the Ta-W-Mo compound TaW2Mo (C2/m) (ordered, space group C2/m, 67% unlike pairs) was studied in PBEsol, where its energy relative to the C2/m ordering with 44% unlike pairs equals -8.574 meV/atom.